Computed values

At the r2SCAN meta-GGA level, tetragonal Bi1 Mg4 Pd5 (P4/mmm) shows a shear modulus of 21.2 GPa, a Young's modulus of 59.5 GPa, a Poisson ratio of 0.40, a density of 8.28 g/cm³, a hydrostatic bulk modulus of 103 GPa and a universal anisotropy index of 16.

At the r2SCAN meta-GGA level, Sc3GaO (Pm-3m) shows a shear modulus of 74.0 GPa, a Young's modulus of 182 GPa, a Poisson ratio of 0.23, a density of 4.49 g/cm³, a hydrostatic bulk modulus of 113 GPa and a universal anisotropy index of 0.01.

Experimentally, CrF4 (amorphous) has a density of 2.89 g/cm³. According to r2SCAN+U+rVV10, monoclinic chromium(IV) fluoride (C2/c) has a shear modulus of 22.5 GPa, a Young's modulus of 52.5 GPa, a Poisson ratio of 0.17, a density of 3.64 g/cm³, a hydrostatic bulk modulus of 23.5 GPa and a universal anisotropy index of 2.3.

According to r2SCAN meta-GGA, Li4MoO5 (P-1) has a shear modulus of 57.1 GPa, a Young's modulus of 141 GPa, a Poisson ratio of 0.23, a density of 3.85 g/cm³, a hydrostatic bulk modulus of 83.5 GPa and a universal anisotropy index of 2.4.

At the r2SCAN meta-GGA level, monoclinic Na1 O3 Rb1 Ti1 (C2/c) shows a shear modulus of 21.9 GPa, a Young's modulus of 59.3 GPa, a Poisson ratio of 0.36, a density of 3.80 g/cm³, a hydrostatic bulk modulus of 64.5 GPa and a universal anisotropy index of 15.

According to r2SCAN meta-GGA, tetragonal Ba1 In3 Pt1 (P4/nmm) has a shear modulus of 17.6 GPa, a Young's modulus of 48.1 GPa, a Poisson ratio of 0.36, a density of 8.33 g/cm³, a hydrostatic bulk modulus of 58.3 GPa and a universal anisotropy index of 0.78.

At the r2SCAN+rVV10 level, monoclinic Pd1 Te4 Ti1 (P2/m) shows a shear modulus of 13.0 GPa, a Young's modulus of 34.9 GPa, a Poisson ratio of 0.34, a density of 6.89 g/cm³, a hydrostatic bulk modulus of 33.4 GPa and a universal anisotropy index of 3.6.

According to r2SCAN+rVV10, orthorhombic As3 Ga5 Se3 (Pmm2) has a shear modulus of 31.6 GPa, a Young's modulus of 79.4 GPa, a Poisson ratio of 0.26, a density of 5.17 g/cm³, a hydrostatic bulk modulus of 54.1 GPa and a universal anisotropy index of 1.0.

According to r2SCAN meta-GGA, BaLa5S8 (I-4) has a shear modulus of 30.8 GPa, a Young's modulus of 80.5 GPa, a Poisson ratio of 0.31, a density of 5.20 g/cm³, a hydrostatic bulk modulus of 70.0 GPa and a universal anisotropy index of 0.22.

According to r2SCAN+rVV10, monoclinic Al1 Br3 N1 S1 (P2$_{1}$/c) has a shear modulus of 7.8 GPa, a Young's modulus of 19.6 GPa, a Poisson ratio of 0.26, a density of 3.22 g/cm³, a hydrostatic bulk modulus of 12.5 GPa and a universal anisotropy index of 1.2.

According to r2SCAN meta-GGA, Hf4CP2N (P-3m1) has a shear modulus of 137 GPa, a Young's modulus of 333 GPa, a Poisson ratio of 0.22, a density of 11.2 g/cm³, a hydrostatic bulk modulus of 195 GPa and a universal anisotropy index of 0.19.

At the r2SCAN meta-GGA level, tetragonal Al1 Pd1 Ti4 (P4/mmm) shows a shear modulus of 58.7 GPa, a Young's modulus of 154 GPa, a Poisson ratio of 0.31, a density of 5.54 g/cm³, a hydrostatic bulk modulus of 134 GPa and a universal anisotropy index of 2.2.